We ran DFT-r2SCAN on CsK2Br3 in Immm and found that its electron effective mass is 0.39 m0.

When Ca6SeTe5 in C2/m, #12 is calculated with DFT-HSE06, the heat of formation is -1.89 eV atom⁻¹.

We ran rev-vdW-DF2 on W substituting for Ti in CrTi2Ge2 in P4/mbm (1 in 12) and found that its average DOS within approximately ±0.4 eV of the Fermi level is 0.657 states/eV per atom.

When a (100)-oriented film of CaFeNiAs2 (slab thickness of about 8 Å) is calculated with DFT-r2SCAN (remark: not the ground state), the average DOS within approximately ±0.2 eV of the Fermi level is 0.395 states/eV per atom, the degree of spin polarisation around EF is 24.52 % and the highest spin magnetic moment among all atomic sites is 2.765 Bohr magnetons.

We ran HISS on a (010)-oriented Lu2Si2O7 surface in P2_1/c, #14 (film thickness 5.3 Å) and found that its IP is 8.15 eV.

We ran DFT-PBEsol on a neutral Si vacancy in ScCu2Si in Cmcm (32-atom cell, from the pure elements) and found that its E_f is 2.32 eV.

We ran r2SCAN+D3(BJ)-ATM on Sn_{Ca} in CaLa2RuO6 in P2_1/c, #14 (substitution level 1/4) and found that its net spin magnetic moment per cell is 6 Bohr magnetons and its highest spin magnetic moment among all atomic sites is 1.238 Bohr magnetons.

We ran r2SCAN-L on V_{Rh}[0] in TiRhAs in P31m, #157 (27-atom supercell, referenced to the pure elements) (remark: doubtful: it includes the strain energy of another functional's geometry) and found that its E_f is 0.82 eV.

When Cl_{Te} (site 5 of 7) in Bi2Sb4S2Te7 in P3m1, #156 (substitution level 1/21) is calculated with PBEsol+D3(BJ) (remark: doubtful: it includes the strain energy of another functional's geometry), the substitution energy is -0.33 eV.

We ran PBEsol+DMFT on Au_{Rh} (site 4 of 4) in RuRh7Pt4 in P-3m1, #164 (14.3% Au doping) and found that its largest screened d-shell local moment in the paramagnetic phase is 0.243 Bohr magnetons and its max. instantaneous d moment is 1.613 Bohr magnetons.

When Pt_{Ni}[0] (site 2 of 2) in PtNi2Ga in I-4m2, #119 (32-atom host supercell) is calculated with DFT-PBEsol, the average DOS within approximately ±0.4 eV of the Fermi level is 1.142 states/eV per atom.

We ran DFT-HSE06 on a (001)-oriented K2IrCl2Br4 surface in C2/m, #12 (film thickness 11.7 Å) and found that its IP is 6.79 eV.

When As substituting for P in La8P3NS3 in R-3m (1 in 6) is calculated with DFT-HSE06, the average DOS within approximately ±0.4 eV of the Fermi level is 0.529 states/eV per atom.

We ran SevenNet-l3i5 (machine-learned potential) on Ga_{Tl}[0] (site 1 of 2) in YTl2GaI6 in R3, #146 (30-atom supercell, referenced to the pure elements) and found that its E_f is 0.78 eV.

When PdNi5 in P-3m1 is calculated with DFT-HSE06, the average DOS within approximately ±0.2 eV of the Fermi level is 0.319 states/eV per atom, the degree of spin polarisation around EF is -27.45 % and the highest spin magnetic moment among all atomic sites is 1.105 Bohr magnetons.

When the (0001) surface of MoRu2 in P63/mmc (13.0 Å film) is calculated with DFT-HSE06 (remark: doubtful: it includes the strain energy of another functional's geometry), the E_surf is 2.10 J/m².